Relaxed structures from a DFT study of these cases:
- a 2-atom Co cluster on Mo(110), with half a layer of O in threefold hollows (2×1)
- a single Co adatom on Mo(110), with half a layer of O in threefold hollows (2×1)
- a 3-atom Co cluster on Mo(110), with half a layer of O in threefold hollows (2×1)

They can include metastable forms and reference structures, such as a clean host or a free molecule. Learned potentials proposed many of the starting structures, and made any amorphous part.

A slab (CoMo64O8, net moment 1.9 μB), relaxed in r2SCAN+rVV10 with the first 32 atoms held:
73
Lattice="10.8912 0 0 -3.6304 10.2683 0 0 0 26.3" pbc="T T F"
Mo 0.908 1.284 2
Mo 3.63 1.284 2
Mo 6.353 1.284 2
Mo 9.076 1.284 2
Mo 0 3.851 2
Mo 2.723 3.851 2
Mo 5.446 3.851 2
Mo 8.168 3.851 2
Mo -0.908 6.418 2
Mo 1.815 6.418 2
Mo 4.538 6.418 2
Mo 7.261 6.418 2
Mo -1.815 8.985 2
Mo 0.908 8.985 2
Mo 3.63 8.985 2
Mo 6.353 8.985 2
Mo 0 0 4.223
Mo 2.723 0 4.223
Mo 5.446 0 4.223
Mo 8.168 0 4.223
Mo -0.908 2.567 4.223
Mo 1.815 2.567 4.223
Mo 4.538 2.567 4.223
Mo 7.261 2.567 4.223
Mo -1.815 5.134 4.223
Mo 0.908 5.134 4.223
Mo 3.63 5.134 4.223
Mo 6.353 5.134 4.223
Mo -2.723 7.701 4.223
Mo 0 7.701 4.223
Mo 2.723 7.701 4.223
Mo 5.446 7.701 4.223
Mo 3.614 1.302 6.434
Mo 9.055 1.298 6.422
Mo -0.016 3.84 6.45
Mo 2.709 3.871 6.439
Mo 8.152 3.869 6.439
Mo 1.8 6.436 6.447
Mo 7.243 6.433 6.427
Mo 0.895 8.995 6.431
Mo 6.34 9.002 6.431
Mo 0.904 1.287 6.478
Mo 6.347 1.295 6.485
Mo 5.435 3.865 6.49
Mo -0.923 6.418 6.481
Mo 4.532 6.428 6.498
Mo -1.819 8.99 6.476
Mo 3.645 9.007 6.463
Mo 5.345 0.071 8.632
Mo 10.781 0.087 8.627
Mo 9.869 2.626 8.613
Mo 4.424 2.672 8.63
Mo 8.981 5.265 8.637
Mo 8.086 7.77 8.633
Mo 1.83 2.53 8.696
Mo 7.28 2.54 8.703
Mo 0.887 5.039 8.655
Mo 6.366 5.115 8.694
Mo 3.495 5.233 8.717
Mo 0.022 7.693 8.696
Mo 5.461 7.682 8.692
Mo 2.632 7.815 8.663
Mo -0.887 10.231 8.694
Mo 4.552 10.237 8.688
O 1.309 0.903 9.806
O 6.741 0.919 9.809
O 0.36 3.423 9.812
O 5.85 3.485 9.813
O 4.984 6.055 9.839
O -1.414 8.617 9.827
O 4.085 8.64 9.848
O -0.404 6.03 9.919
Co 1.571 6.494 10.485

A slab (CoMo64O8, net moment 1.6 μB), relaxed in RPBE with the first 32 atoms held:
73
Lattice="10.8912 0 0 -3.6304 10.2683 0 0 0 26.3" pbc="T T F"
Mo 0.908 1.284 2
Mo 3.63 1.284 2
Mo 6.353 1.284 2
Mo 9.076 1.284 2
Mo 0 3.851 2
Mo 2.723 3.851 2
Mo 5.446 3.851 2
Mo 8.168 3.851 2
Mo -0.908 6.418 2
Mo 1.815 6.418 2
Mo 4.538 6.418 2
Mo 7.261 6.418 2
Mo -1.815 8.985 2
Mo 0.908 8.985 2
Mo 3.63 8.985 2
Mo 6.353 8.985 2
Mo 0 0 4.223
Mo 2.723 0 4.223
Mo 5.446 0 4.223
Mo 8.168 0 4.223
Mo -0.908 2.567 4.223
Mo 1.815 2.567 4.223
Mo 4.538 2.567 4.223
Mo 7.261 2.567 4.223
Mo -1.815 5.134 4.223
Mo 0.908 5.134 4.223
Mo 3.63 5.134 4.223
Mo 6.353 5.134 4.223
Mo -2.723 7.701 4.223
Mo 0 7.701 4.223
Mo 2.723 7.701 4.223
Mo 5.446 7.701 4.223
Mo 0.905 1.285 6.523
Mo 3.612 1.304 6.476
Mo 6.346 1.295 6.528
Mo 9.052 1.298 6.459
Mo -0.014 3.84 6.492
Mo 2.704 3.872 6.483
Mo 5.432 3.866 6.535
Mo 8.15 3.871 6.479
Mo -0.919 6.418 6.528
Mo 1.798 6.435 6.492
Mo 4.532 6.43 6.546
Mo 7.241 6.433 6.467
Mo -1.818 8.988 6.52
Mo 0.892 8.994 6.475
Mo 3.643 9.007 6.504
Mo 6.338 9.002 6.472
Mo 5.343 0.079 8.707
Mo 10.777 0.093 8.701
Mo 9.862 2.631 8.682
Mo 4.418 2.683 8.707
Mo 0.878 5.045 8.744
Mo 8.973 5.265 8.713
Mo 2.637 7.827 8.735
Mo 8.085 7.774 8.709
Mo 1.816 2.534 8.773
Mo 7.266 2.545 8.778
Mo 6.357 5.123 8.773
Mo 3.495 5.242 8.801
Mo 0.02 7.692 8.784
Mo 5.453 7.689 8.772
Mo -0.896 10.234 8.77
Mo 4.541 10.245 8.765
O 1.311 0.902 9.92
O 6.741 0.921 9.925
O 0.348 3.42 9.925
O 5.852 3.489 9.93
O -1.413 8.618 9.939
O -0.409 6.041 10.039
O 4.991 6.061 9.961
O 4.095 8.646 9.967
Co 1.608 6.483 10.559

A slab (Co2Mo64O8, net moment 4.3 μB), relaxed in r2SCAN+rVV10 with the first 32 atoms held:
74
Lattice="10.8912 0 0 -3.6304 10.2683 0 0 0 26.3" pbc="T T F"
Mo 0.908 1.284 2
Mo 3.63 1.284 2
Mo 6.353 1.284 2
Mo 9.076 1.284 2
Mo 0 3.851 2
Mo 2.723 3.851 2
Mo 5.446 3.851 2
Mo 8.168 3.851 2
Mo -0.908 6.418 2
Mo 1.815 6.418 2
Mo 4.538 6.418 2
Mo 7.261 6.418 2
Mo -1.815 8.985 2
Mo 0.908 8.985 2
Mo 3.63 8.985 2
Mo 6.353 8.985 2
Mo 0 0 4.223
Mo 2.723 0 4.223
Mo 5.446 0 4.223
Mo 8.168 0 4.223
Mo -0.908 2.567 4.223
Mo 1.815 2.567 4.223
Mo 4.538 2.567 4.223
Mo 7.261 2.567 4.223
Mo -1.815 5.134 4.223
Mo 0.908 5.134 4.223
Mo 3.63 5.134 4.223
Mo 6.353 5.134 4.223
Mo -2.723 7.701 4.223
Mo 0 7.701 4.223
Mo 2.723 7.701 4.223
Mo 5.446 7.701 4.223
Mo 3.614 1.305 6.433
Mo 9.07 1.306 6.446
Mo 2.704 3.871 6.434
Mo 1.805 6.436 6.431
Mo 7.253 6.435 6.45
Mo 0.895 9.007 6.426
Mo 6.338 9.002 6.431
Mo 0.893 1.306 6.496
Mo 6.344 1.271 6.454
Mo 5.425 3.836 6.452
Mo -0.017 3.873 6.515
Mo 8.16 3.874 6.453
Mo -0.898 6.446 6.483
Mo 4.525 6.417 6.483
Mo -1.804 9.016 6.461
Mo 3.631 8.986 6.479
Mo 5.332 0.071 8.623
Mo 10.787 0.086 8.647
Mo 4.42 2.657 8.62
Mo 3.548 5.248 8.649
Mo 2.638 7.774 8.639
Mo 8.089 7.848 8.638
Mo 7.246 2.446 8.656
Mo 1.836 2.535 8.712
Mo 9.838 2.705 8.724
Mo 6.311 5.03 8.654
Mo 0.926 5.111 8.703
Mo 5.501 7.644 8.724
Mo 0.019 7.664 8.688
Mo -0.884 10.232 8.701
Mo 4.575 10.203 8.704
Mo 8.956 5.264 8.754
O 6.734 0.835 9.816
O 1.296 0.918 9.822
O -1.358 8.637 9.847
O 4.046 8.585 9.823
O 5.895 3.374 9.9
O 0.447 3.487 9.851
O 5.024 6.014 9.935
O -0.413 6.072 9.874
Co 7.107 6.401 10.517
Co 7.819 3.966 10.575

A slab (Co2Mo64O8, net moment 3.8 μB), relaxed in r2SCAN+rVV10 with the first 32 atoms held:
74
Lattice="10.8912 0 0 -3.6304 10.2683 0 0 0 26.3" pbc="T T F"
Mo 0.908 1.284 2
Mo 3.63 1.284 2
Mo 6.353 1.284 2
Mo 9.076 1.284 2
Mo 0 3.851 2
Mo 2.723 3.851 2
Mo 5.446 3.851 2
Mo 8.168 3.851 2
Mo -0.908 6.418 2
Mo 1.815 6.418 2
Mo 4.538 6.418 2
Mo 7.261 6.418 2
Mo -1.815 8.985 2
Mo 0.908 8.985 2
Mo 3.63 8.985 2
Mo 6.353 8.985 2
Mo 0 0 4.223
Mo 2.723 0 4.223
Mo 5.446 0 4.223
Mo 8.168 0 4.223
Mo -0.908 2.567 4.223
Mo 1.815 2.567 4.223
Mo 4.538 2.567 4.223
Mo 7.261 2.567 4.223
Mo -1.815 5.134 4.223
Mo 0.908 5.134 4.223
Mo 3.63 5.134 4.223
Mo 6.353 5.134 4.223
Mo -2.723 7.701 4.223
Mo 0 7.701 4.223
Mo 2.723 7.701 4.223
Mo 5.446 7.701 4.223
Mo 3.618 1.3 6.437
Mo 9.067 1.292 6.448
Mo 2.705 3.874 6.422
Mo 8.144 3.871 6.424
Mo 1.801 6.443 6.442
Mo 7.253 6.433 6.443
Mo 0.89 9.002 6.428
Mo 6.337 8.993 6.437
Mo 0.921 1.31 6.466
Mo 6.346 1.292 6.485
Mo 0.002 3.876 6.467
Mo 5.44 3.854 6.483
Mo -0.917 6.432 6.499
Mo 4.524 6.412 6.46
Mo -1.815 8.995 6.501
Mo 3.615 8.989 6.485
Mo 10.813 -0.001 8.634
Mo 5.352 0.077 8.644
Mo 4.417 2.662 8.64
Mo 9.845 2.693 8.608
Mo 3.505 5.197 8.631
Mo 8.962 5.199 8.645
Mo 2.619 7.835 8.636
Mo 1.826 2.518 8.687
Mo 7.276 2.527 8.712
Mo 0.917 5.068 8.713
Mo 6.368 5.09 8.703
Mo 5.429 7.602 8.657
Mo 0.027 7.661 8.708
Mo 8.035 7.803 8.729
Mo -0.891 10.235 8.719
Mo 4.571 10.265 8.741
O 6.726 0.915 9.844
O 5.836 3.473 9.821
O -0.52 6.036 9.819
O 4.899 5.994 9.819
O 1.362 0.952 9.919
O 0.421 3.44 9.872
O -1.355 8.605 9.856
O 4.127 8.573 9.925
Co 10.293 1.207 10.636
Co 6.046 9.094 10.588

A slab (Co2Mo64O8, net moment 4.4 μB), relaxed in r2SCAN+rVV10 with the first 32 atoms held:
74
Lattice="10.8912 0 0 -3.6304 10.2683 0 0 0 26.3" pbc="T T F"
Mo 0.908 1.284 2
Mo 3.63 1.284 2
Mo 6.353 1.284 2
Mo 9.076 1.284 2
Mo 0 3.851 2
Mo 2.723 3.851 2
Mo 5.446 3.851 2
Mo 8.168 3.851 2
Mo -0.908 6.418 2
Mo 1.815 6.418 2
Mo 4.538 6.418 2
Mo 7.261 6.418 2
Mo -1.815 8.985 2
Mo 0.908 8.985 2
Mo 3.63 8.985 2
Mo 6.353 8.985 2
Mo 0 0 4.223
Mo 2.723 0 4.223
Mo 5.446 0 4.223
Mo 8.168 0 4.223
Mo -0.908 2.567 4.223
Mo 1.815 2.567 4.223
Mo 4.538 2.567 4.223
Mo 7.261 2.567 4.223
Mo -1.815 5.134 4.223
Mo 0.908 5.134 4.223
Mo 3.63 5.134 4.223
Mo 6.353 5.134 4.223
Mo -2.723 7.701 4.223
Mo 0 7.701 4.223
Mo 2.723 7.701 4.223
Mo 5.446 7.701 4.223
Mo 3.612 1.305 6.43
Mo 6.343 1.27 6.449
Mo 9.068 1.305 6.442
Mo 5.424 3.836 6.45
Mo 2.701 3.87 6.432
Mo 1.803 6.434 6.428
Mo 7.25 6.435 6.444
Mo 0.893 9.005 6.423
Mo 6.336 9.001 6.428
Mo 0.894 1.303 6.491
Mo -0.016 3.871 6.508
Mo 8.157 3.874 6.452
Mo -0.897 6.445 6.479
Mo 4.527 6.417 6.479
Mo -1.802 9.015 6.457
Mo 3.631 8.984 6.474
Mo 5.332 0.066 8.613
Mo 10.786 0.084 8.641
Mo 7.239 2.457 8.644
Mo 4.422 2.652 8.616
Mo 3.546 5.241 8.639
Mo 2.643 7.769 8.629
Mo 8.091 7.846 8.626
Mo 1.825 2.546 8.7
Mo 9.837 2.701 8.718
Mo 6.312 5.042 8.652
Mo 0.918 5.121 8.694
Mo 8.959 5.259 8.747
Mo 0.015 7.676 8.682
Mo 5.498 7.652 8.718
Mo -0.894 10.244 8.691
Mo 4.567 10.213 8.694
O 6.736 0.839 9.807
O 1.297 0.923 9.816
O 0.444 3.492 9.845
O -1.359 8.642 9.838
O 4.048 8.59 9.818
O 5.892 3.378 9.891
O 5.018 6.015 9.924
O -0.414 6.08 9.868
Co 7.111 6.412 10.517
Co 7.815 3.969 10.571

A slab (Co2Mo64O8, net moment 3.9 μB), relaxed in RPBE with the first 32 atoms held:
74
Lattice="10.8912 0 0 -3.6304 10.2683 0 0 0 26.3" pbc="T T F"
Mo 0.908 1.284 2
Mo 3.63 1.284 2
Mo 6.353 1.284 2
Mo 9.076 1.284 2
Mo 0 3.851 2
Mo 2.723 3.851 2
Mo 5.446 3.851 2
Mo 8.168 3.851 2
Mo -0.908 6.418 2
Mo 1.815 6.418 2
Mo 4.538 6.418 2
Mo 7.261 6.418 2
Mo -1.815 8.985 2
Mo 0.908 8.985 2
Mo 3.63 8.985 2
Mo 6.353 8.985 2
Mo 0 0 4.223
Mo 2.723 0 4.223
Mo 5.446 0 4.223
Mo 8.168 0 4.223
Mo -0.908 2.567 4.223
Mo 1.815 2.567 4.223
Mo 4.538 2.567 4.223
Mo 7.261 2.567 4.223
Mo -1.815 5.134 4.223
Mo 0.908 5.134 4.223
Mo 3.63 5.134 4.223
Mo 6.353 5.134 4.223
Mo -2.723 7.701 4.223
Mo 0 7.701 4.223
Mo 2.723 7.701 4.223
Mo 5.446 7.701 4.223
Mo 0.892 1.303 6.536
Mo 3.608 1.304 6.468
Mo 6.344 1.271 6.493
Mo 9.063 1.306 6.487
Mo 5.428 3.837 6.491
Mo 2.7 3.87 6.473
Mo 8.153 3.873 6.496
Mo -0.896 6.442 6.519
Mo 1.801 6.434 6.469
Mo 4.53 6.415 6.521
Mo 7.25 6.434 6.492
Mo -1.806 9.011 6.504
Mo 0.89 9.005 6.463
Mo 3.631 8.983 6.518
Mo 6.335 9 6.472
Mo -0.017 3.869 6.554
Mo 5.327 0.074 8.683
Mo 10.782 0.09 8.715
Mo 7.23 2.467 8.73
Mo 4.418 2.658 8.687
Mo 6.313 5.052 8.736
Mo 3.546 5.246 8.713
Mo 2.64 7.777 8.704
Mo 8.086 7.845 8.72
Mo 1.817 2.551 8.777
Mo 9.838 2.71 8.805
Mo 0.915 5.128 8.772
Mo 8.973 5.271 8.817
Mo 0.004 7.683 8.757
Mo 5.482 7.661 8.793
Mo -0.906 10.248 8.768
Mo 4.551 10.22 8.771
O 6.729 0.841 9.922
O 1.297 0.922 9.931
O 4.046 8.596 9.934
O 5.878 3.384 10.011
O 0.454 3.496 9.965
O 5.02 6.029 10.036
O -0.395 6.087 9.986
O -1.351 8.647 9.96
Co 7.137 6.415 10.617
Co 7.815 4.005 10.66

A slab (Co3Mo64O8, net moment 5.8 μB), relaxed in r2SCAN+rVV10 with the first 32 atoms held:
75
Lattice="10.8912 0 0 -3.6304 10.2683 0 0 0 26.3" pbc="T T F"
Mo 0.908 1.284 2
Mo 3.63 1.284 2
Mo 6.353 1.284 2
Mo 9.076 1.284 2
Mo 0 3.851 2
Mo 2.723 3.851 2
Mo 5.446 3.851 2
Mo 8.168 3.851 2
Mo -0.908 6.418 2
Mo 1.815 6.418 2
Mo 4.538 6.418 2
Mo 7.261 6.418 2
Mo -1.815 8.985 2
Mo 0.908 8.985 2
Mo 3.63 8.985 2
Mo 6.353 8.985 2
Mo 0 0 4.223
Mo 2.723 0 4.223
Mo 5.446 0 4.223
Mo 8.168 0 4.223
Mo -0.908 2.567 4.223
Mo 1.815 2.567 4.223
Mo 4.538 2.567 4.223
Mo 7.261 2.567 4.223
Mo -1.815 5.134 4.223
Mo 0.908 5.134 4.223
Mo 3.63 5.134 4.223
Mo 6.353 5.134 4.223
Mo -2.723 7.701 4.223
Mo 0 7.701 4.223
Mo 2.723 7.701 4.223
Mo 5.446 7.701 4.223
Mo 9.062 1.3 6.423
Mo 2.724 3.86 6.442
Mo 8.158 3.88 6.418
Mo 1.807 6.432 6.445
Mo 7.241 6.443 6.429
Mo 0.894 8.993 6.439
Mo 6.331 9.001 6.43
Mo 0.895 1.284 6.47
Mo 3.627 1.305 6.454
Mo 6.361 1.314 6.483
Mo -0.006 3.856 6.474
Mo 5.454 3.871 6.482
Mo -0.916 6.412 6.461
Mo 4.525 6.434 6.495
Mo -1.828 8.975 6.461
Mo 3.617 8.998 6.512
Mo 10.779 0.115 8.634
Mo 9.894 2.657 8.624
Mo 3.523 5.193 8.637
Mo 8.963 5.223 8.621
Mo 8.051 7.795 8.624
Mo 5.35 0.044 8.656
Mo 1.831 2.518 8.69
Mo 7.295 2.553 8.665
Mo 0.946 5.08 8.703
Mo 6.373 5.085 8.697
Mo -0.01 7.605 8.673
Mo 5.472 7.664 8.712
Mo 2.599 7.816 8.736
Mo -0.937 10.191 8.667
Mo 4.584 10.242 8.716
Mo 4.434 2.624 8.762
O 0.405 3.463 9.821
O -0.518 5.989 9.814
O 4.933 6.04 9.812
O 1.328 0.877 9.93
O 5.934 3.507 9.879
O -1.385 8.53 9.903
O 4.084 8.617 9.859
O 6.997 1.014 9.978
Co 0.517 9.282 10.573
Co 3.11 1.386 10.693
Co 5.304 1.026 10.908

A slab (Co3Mo64O8, net moment 5.9 μB), relaxed in r2SCAN+rVV10 with the first 32 atoms held:
75
Lattice="10.8912 0 0 -3.6304 10.2683 0 0 0 26.3" pbc="T T F"
Mo 0.908 1.284 2
Mo 3.63 1.284 2
Mo 6.353 1.284 2
Mo 9.076 1.284 2
Mo 0 3.851 2
Mo 2.723 3.851 2
Mo 5.446 3.851 2
Mo 8.168 3.851 2
Mo -0.908 6.418 2
Mo 1.815 6.418 2
Mo 4.538 6.418 2
Mo 7.261 6.418 2
Mo -1.815 8.985 2
Mo 0.908 8.985 2
Mo 3.63 8.985 2
Mo 6.353 8.985 2
Mo 0 0 4.223
Mo 2.723 0 4.223
Mo 5.446 0 4.223
Mo 8.168 0 4.223
Mo -0.908 2.567 4.223
Mo 1.815 2.567 4.223
Mo 4.538 2.567 4.223
Mo 7.261 2.567 4.223
Mo -1.815 5.134 4.223
Mo 0.908 5.134 4.223
Mo 3.63 5.134 4.223
Mo 6.353 5.134 4.223
Mo -2.723 7.701 4.223
Mo 0 7.701 4.223
Mo 2.723 7.701 4.223
Mo 5.446 7.701 4.223
Mo 3.617 1.299 6.441
Mo 9.058 1.304 6.424
Mo 8.149 3.872 6.437
Mo 7.241 6.424 6.415
Mo 0.893 9.002 6.446
Mo 6.349 9.005 6.425
Mo 0.908 1.285 6.485
Mo 6.36 1.309 6.467
Mo -0.01 3.84 6.457
Mo 2.716 3.864 6.45
Mo 5.428 3.871 6.51
Mo -0.92 6.411 6.466
Mo 1.806 6.435 6.459
Mo 4.528 6.433 6.52
Mo -1.823 8.989 6.48
Mo 3.635 9.009 6.483
Mo 5.36 0.11 8.643
Mo 10.801 0.1 8.63
Mo 9.874 2.629 8.619
Mo 8.947 5.248 8.618
Mo 8.073 7.782 8.634
Mo 1.851 2.51 8.709
Mo 7.281 2.522 8.709
Mo 4.433 2.659 8.655
Mo 0.898 5.022 8.661
Mo 6.388 5.104 8.731
Mo -0.034 7.652 8.696
Mo 5.506 7.678 8.671
Mo 2.591 7.781 8.688
Mo -0.845 10.211 8.745
Mo 4.56 10.225 8.688
Mo 3.51 5.234 8.764
O 1.321 0.89 9.826
O 6.81 0.921 9.849
O 0.376 3.406 9.815
O 5.849 3.476 9.836
O -0.476 5.945 9.92
O -1.45 8.59 9.866
O 5.03 6.068 9.959
O 4.288 8.644 9.96
Co 1.291 6.427 10.652
Co 1.33 8.773 10.675
Co 3.463 7.053 10.881

A slab (Co3Mo64O8, net moment 5.8 μB), relaxed in r2SCAN+rVV10 with the first 32 atoms held:
75
Lattice="10.8912 0 0 -3.6304 10.2683 0 0 0 26.3" pbc="T T F"
Mo 0.908 1.284 2
Mo 3.63 1.284 2
Mo 6.353 1.284 2
Mo 9.076 1.284 2
Mo 0 3.851 2
Mo 2.723 3.851 2
Mo 5.446 3.851 2
Mo 8.168 3.851 2
Mo -0.908 6.418 2
Mo 1.815 6.418 2
Mo 4.538 6.418 2
Mo 7.261 6.418 2
Mo -1.815 8.985 2
Mo 0.908 8.985 2
Mo 3.63 8.985 2
Mo 6.353 8.985 2
Mo 0 0 4.223
Mo 2.723 0 4.223
Mo 5.446 0 4.223
Mo 8.168 0 4.223
Mo -0.908 2.567 4.223
Mo 1.815 2.567 4.223
Mo 4.538 2.567 4.223
Mo 7.261 2.567 4.223
Mo -1.815 5.134 4.223
Mo 0.908 5.134 4.223
Mo 3.63 5.134 4.223
Mo 6.353 5.134 4.223
Mo -2.723 7.701 4.223
Mo 0 7.701 4.223
Mo 2.723 7.701 4.223
Mo 5.446 7.701 4.223
Mo 3.61 1.309 6.429
Mo 9.068 1.292 6.443
Mo 5.425 3.834 6.447
Mo 8.145 3.835 6.412
Mo 2.69 3.874 6.442
Mo 1.794 6.434 6.435
Mo 7.247 6.444 6.427
Mo 0.895 9.011 6.425
Mo 6.358 8.99 6.44
Mo 0.896 1.302 6.492
Mo 6.34 1.269 6.455
Mo -0.013 3.861 6.504
Mo -0.895 6.445 6.488
Mo 4.529 6.418 6.468
Mo -1.799 9.003 6.476
Mo 3.629 8.985 6.471
Mo 5.345 0.091 8.611
Mo 10.801 0.061 8.632
Mo 4.432 2.655 8.622
Mo 6.31 5.049 8.638
Mo 8.905 5.131 8.555
Mo 3.52 5.255 8.634
Mo 2.668 7.803 8.618
Mo 7.248 2.461 8.657
Mo 1.823 2.566 8.701
Mo 9.869 2.693 8.73
Mo 0.051 7.706 8.701
Mo 5.498 7.653 8.696
Mo 8.126 7.761 8.74
Mo 4.589 10.225 8.694
Mo -0.885 10.267 8.691
Mo 0.966 5.173 8.769
O 6.759 0.846 9.813
O 1.303 0.934 9.806
O 4.074 8.593 9.814
O 5.9 3.394 9.886
O 0.445 3.508 9.868
O 5.009 6.008 9.916
O -1.306 8.706 9.871
O 0.171 6.364 10.238
Co 7.884 4.111 10.55
Co 6.968 6.481 10.564
Co -1.599 6.096 10.742

A slab (Co3Mo64O8, net moment 5.7 μB), relaxed in r2SCAN+rVV10 with the first 32 atoms held:
75
Lattice="10.8912 0 0 -3.6304 10.2683 0 0 0 26.3" pbc="T T F"
Mo 0.908 1.284 2
Mo 3.63 1.284 2
Mo 6.353 1.284 2
Mo 9.076 1.284 2
Mo 0 3.851 2
Mo 2.723 3.851 2
Mo 5.446 3.851 2
Mo 8.168 3.851 2
Mo -0.908 6.418 2
Mo 1.815 6.418 2
Mo 4.538 6.418 2
Mo 7.261 6.418 2
Mo -1.815 8.985 2
Mo 0.908 8.985 2
Mo 3.63 8.985 2
Mo 6.353 8.985 2
Mo 0 0 4.223
Mo 2.723 0 4.223
Mo 5.446 0 4.223
Mo 8.168 0 4.223
Mo -0.908 2.567 4.223
Mo 1.815 2.567 4.223
Mo 4.538 2.567 4.223
Mo 7.261 2.567 4.223
Mo -1.815 5.134 4.223
Mo 0.908 5.134 4.223
Mo 3.63 5.134 4.223
Mo 6.353 5.134 4.223
Mo -2.723 7.701 4.223
Mo 0 7.701 4.223
Mo 2.723 7.701 4.223
Mo 5.446 7.701 4.223
Mo 3.624 1.305 6.449
Mo 9.06 1.299 6.42
Mo 2.721 3.86 6.438
Mo 8.157 3.879 6.415
Mo 1.806 6.431 6.442
Mo 7.239 6.442 6.426
Mo 0.892 8.992 6.436
Mo 6.33 9 6.428
Mo 0.895 1.284 6.467
Mo 6.362 1.312 6.478
Mo -0.007 3.854 6.468
Mo 5.455 3.87 6.479
Mo -0.917 6.409 6.455
Mo 4.525 6.432 6.493
Mo -1.828 8.974 6.456
Mo 3.617 8.997 6.506
Mo 10.78 0.111 8.626
Mo 9.9 2.653 8.617
Mo 3.525 5.193 8.637
Mo 8.964 5.219 8.61
Mo 8.051 7.787 8.619
Mo 5.351 0.045 8.658
Mo 1.831 2.526 8.684
Mo 4.436 2.621 8.746
Mo 7.291 2.565 8.659
Mo 0.941 5.088 8.692
Mo 6.365 5.1 8.688
Mo -0.019 7.615 8.658
Mo 5.461 7.676 8.7
Mo 2.599 7.813 8.723
Mo -0.937 10.198 8.663
Mo 4.579 10.255 8.707
O 0.41 3.467 9.814
O -0.513 5.992 9.803
O 4.936 6.048 9.81
O 1.329 0.879 9.92
O 5.936 3.515 9.867
O -1.387 8.53 9.892
O 4.081 8.623 9.851
O 6.999 1.027 9.974
Co 0.523 9.282 10.569
Co 3.115 1.391 10.684
Co 5.302 1.024 10.908

A slab (Co3Mo64O8, net moment 4.3 μB), relaxed in RPBE with the first 32 atoms held:
75
Lattice="10.8912 0 0 -3.6304 10.2683 0 0 0 26.3" pbc="T T F"
Mo 0.908 1.284 2
Mo 3.63 1.284 2
Mo 6.353 1.284 2
Mo 9.076 1.284 2
Mo 0 3.851 2
Mo 2.723 3.851 2
Mo 5.446 3.851 2
Mo 8.168 3.851 2
Mo -0.908 6.418 2
Mo 1.815 6.418 2
Mo 4.538 6.418 2
Mo 7.261 6.418 2
Mo -1.815 8.985 2
Mo 0.908 8.985 2
Mo 3.63 8.985 2
Mo 6.353 8.985 2
Mo 0 0 4.223
Mo 2.723 0 4.223
Mo 5.446 0 4.223
Mo 8.168 0 4.223
Mo -0.908 2.567 4.223
Mo 1.815 2.567 4.223
Mo 4.538 2.567 4.223
Mo 7.261 2.567 4.223
Mo -1.815 5.134 4.223
Mo 0.908 5.134 4.223
Mo 3.63 5.134 4.223
Mo 6.353 5.134 4.223
Mo -2.723 7.701 4.223
Mo 0 7.701 4.223
Mo 2.723 7.701 4.223
Mo 5.446 7.701 4.223
Mo 8.137 3.826 6.447
Mo 0.892 1.297 6.538
Mo 3.604 1.304 6.455
Mo 6.34 1.271 6.507
Mo 9.061 1.291 6.489
Mo 5.426 3.839 6.494
Mo -0.008 3.857 6.542
Mo 2.685 3.875 6.478
Mo -0.89 6.447 6.512
Mo 1.793 6.434 6.479
Mo 4.537 6.415 6.517
Mo 7.243 6.438 6.477
Mo -1.802 8.998 6.518
Mo 0.895 9.009 6.468
Mo 3.634 8.982 6.523
Mo 6.36 8.986 6.488
Mo 8.947 5.133 8.585
Mo 5.347 0.106 8.686
Mo 10.8 0.062 8.708
Mo 4.418 2.645 8.675
Mo 3.519 5.259 8.706
Mo 2.668 7.814 8.692
Mo 2.736 0 8.759
Mo 7.246 2.481 8.778
Mo 1.807 2.57 8.771
Mo 9.874 2.69 8.808
Mo 6.325 5.037 8.776
Mo 0.048 7.708 8.786
Mo 5.492 7.654 8.785
Mo 8.14 7.739 8.831
Mo 4.576 10.23 8.777
Mo 0.966 5.186 8.885
O 1.306 0.936 9.913
O 6.755 0.852 9.939
O 4.077 8.599 9.933
O 5.798 3.366 9.97
O 0.449 3.504 9.993
O 4.977 6.008 10.021
O -1.278 8.732 9.997
O 0.383 6.45 10.418
Co 8.105 4.221 10.649
Co -1.453 6.174 10.647
Co 7.073 6.5 10.676
